DFT results

| Crystal | Space group | Functional | Volume [Å3/atom] |
|---|---|---|---|
| Hg3S2Se | C2/c | DFT (PBEsol) | 24.7 |
| SnGe2Te3 | Cm | DFT (PBEsol) | 27.9 |